When the model's 9 N atoms bonded to two Si and one Ga in the amorphous Si3N4 in a stack of Si3N4/GaN stack with interfaces on the polar GaN faces is calculated with PBEsol on HSE06 geometries (remark: atoms' shifts narrowly missed their lab check; one small model of the interface; includes this model's interface dipole), the mean initial-state N 1s binding-energy shift (relative to the mean line inside the GaN) is -0.94 eV, the lowest initial-state N 1s binding-energy shift (relative to the mean line inside the GaN) is -1.18 eV and the highest initial-state N 1s binding-energy shift (relative to the mean line inside the GaN) is -0.57 eV. We ran PBEsol on r2SCAN geometries on the model's 21 N atoms bonded to five Ta in the electrode in a stack of TaN(001)/m-HfO2(001)/TaN(001) stack (remark: atoms' shifts narrowly missed their lab check; one small model of the interface; the stack has a lower, rebuilt form) and found that its mean initial-state N 1s binding-energy shift (relative to the mean line inside the electrode) is -0.20 eV, its lowest initial-state N 1s binding-energy shift (relative to the mean line inside the electrode) is -0.57 eV and its highest initial-state N 1s binding-energy shift (relative to the mean line inside the electrode) is 0.45 eV. We ran PBEsol on r2SCAN geometries on the model's 26 N atoms bonded to five Ti in the electrode in a stack of MIM structure with a monoclinic ZrO2(010) dielectric, TiN(001) electrodes and 5.5 × 10¹⁴ cm⁻² of excess O (remark: atoms' shifts narrowly missed their lab check; one small model of the interface) and found that its mean initial-state N 1s binding-energy shift (relative to the mean line inside the electrode) is -0.66 eV, its lowest initial-state N 1s binding-energy shift (relative to the mean line inside the electrode) is -0.83 eV and its highest initial-state N 1s binding-energy shift (relative to the mean line inside the electrode) is -0.27 eV. When the model's 4 N atoms bonded to two Ga, one Al and one Si in the Al0.25Ga0.75N in a stack of SiO2/Al0.25Ga0.75N stack with interfaces on the polar Al0.25Ga0.75N faces is calculated with PBEsol on HSE06 geometries (remark: atoms' shifts narrowly missed their lab check; one small model of the interface), the mean initial-state N 1s binding-energy shift (relative to the mean line inside the Al0.25Ga0.75N) is 0.13 eV, the lowest initial-state N 1s binding-energy shift (relative to the mean line inside the Al0.25Ga0.75N) is -0.18 eV and the highest initial-state N 1s binding-energy shift (relative to the mean line inside the Al0.25Ga0.75N) is 0.44 eV.